## glaserite-type K3NaSe2O8 (P-3m1), +1.5% uniaxial strain along [1-100]
r2SCAN meta-GGA results
average electron effective mass: 0.56 m_0

## KLiBi2O6 (R32)
DFT (PBEsol) results
remark: doubtful: the gap is so narrow that the bands may be inverted
average electron effective mass: 1.05 m_0

## silver plumbite (Ag2PbO2) (C2/c, No. 15)
SCAN results
average electron effective mass: 0.49 m_0

## hafnium silicate (HfSiO4) (Cmmm, No. 65)
vdW-DF-cx results
average electron effective mass: 0.51 m_0

## 1T-HfSe2 (P-3m1), -1.5% biaxial strain in the (0001) plane
rev-vdW-DF2 results
remark: doubtful: the gap is so narrow that the bands may be inverted
average electron effective mass: 0.38 m_0

## Al3PAs2 (P3m1)
DFT (PBE) results
average electron effective mass: 0.34 m_0

## BaPbHf2O6 (Pm, No. 6)
DFT (PBEsol) results
remark: doubtful
average electron effective mass: 0.81 m_0

## InAl2F9 (P4/mmm), at 6 GPa
DFT (PBEsol) results
average electron effective mass: 0.66 m_0

## 3C-SiC (F-43m)
GLLB-SC results
average electron effective mass: 0.30 m_0
measured: electron mass = 0.31 m_e (zincblende)

## ordered CdS0.75Se0.25 (P-43m, No. 215)
GLLB-SC results
average electron effective mass: 0.14 m_0

## TiO2 (P21/c), on the lattice of HfO2
GLLB-SC results
remark: doubtful: a control may not isolate what it is meant to, or may not be quite as described
average electron effective mass: 1.54 m_0
measured: unstrained TiO2 (anatase, I41/amd): electron mass = 1 m_e (single crystal)

## yttrium oxyiodide (YOI) (P4/nmm, No. 129), on the lattice of BiOI
optB88-vdW results
average electron effective mass: 1.70 m_0

## cubic cesium lead bromide (Pm-3m, No. 221)
DFT (PBE) results
average electron effective mass: 0.23 m_0

## ordered In0.2Al0.8P (R3m, No. 160)
SCAN results
average electron effective mass: 0.34 m_0

## HgAl2S4 (I-4, No. 82)
AM05 results
average electron effective mass: 0.26 m_0

## yttrium disilicate (Y2Si2O7) (P2_1/m, No. 11)
r2SCAN meta-GGA results
average electron effective mass: 0.47 m_0